Calculated properties

We ran r2SCAN+SOC on stannite Cu2HgGeS4 (I-42m) (+0.5% biaxial strain in the (110) plane) and found that its total energy per atom referenced to zero strain is 0.417 meV atom⁻¹ and its direction-averaged in-plane stress σip (positive for tension) is 0.673 GPa.